{"formula": "amorphous InZnO_x (In/Zn = 1/5)", "case": "O atom (bonded to 2 In and 2 Zn; 2.85 Å from the defect) at an O vacancy (charge 0; the missing O was bonded to 4 Zn; nearest metals Zn at 1.6 Å, Zn at 1.7 Å, Zn at 1.8 Å, Zn at 2.5 Å and In at 3.0 Å)", "xc": "HSE06 on r2SCAN geometries", "remark": "such values missed their lab check; a learned potential made the glass; it may ionize in a larger cell", "quadrupole coupling C_Q of ¹⁷O [MHz]": 2.75}
{"formula": "amorphous In2O3", "case": "O atom (bonded to 4 In; 3.65 Å from the defect) at an O vacancy (charge 0; the missing O was bonded to 4 In; nearest metals In at 1.7 Å, In at 2.2 Å, In at 2.3 Å, In at 2.6 Å and In at 3.8 Å)", "xc": "HSE06 on r2SCAN geometries", "remark": "such values missed their lab check; a learned potential made the glass; it may ionize in a larger cell; includes a lasting rearrangement of the glass", "quadrupole coupling C_Q of ¹⁷O [MHz]": 2.89}
{"formula": "amorphous In-Ga-Zn oxide (In:Ga:Zn = 1:1:2)", "case": "O atom (bonded to 1 In and 2 Zn; 3.88 Å from the defect) at an O vacancy with one H 3.4 Å away (charge -1; as H on metal; the missing O was bonded to 1 Ga and 3 Zn; the metals nearest to the vacant site are Zn at 1.5 Å, Ga at 1.6 Å, Zn at 2.8 Å, Zn at 3.3 Å and Zn at 3.4 Å)", "xc": "HSE06 on r2SCAN geometries", "remark": "such values missed their lab check; a learned potential made the glass; metals trap two of the electrons, and in HSE06 such forms are almost never as stable as charge +1", "quadrupole coupling C_Q of ¹⁷O [MHz]": 5.95}
{"formula": "amorphous Ga-Zn oxide (Ga:Zn = 1:5)", "case": "O atom (bonded to 4 Zn at 1.93 to 2.08 Å), defect-free, quenched sample 3", "xc": "r²SCAN", "remark": "such values missed their lab check; a learned potential made the glass", "quadrupole coupling C_Q of ¹⁷O [MHz]": 2.20, "field-gradient asymmetry η": 0.66}